Computed values

In2AsP (space group I-42d) by r²SCAN -> ΔE_f -0.38 eV/atom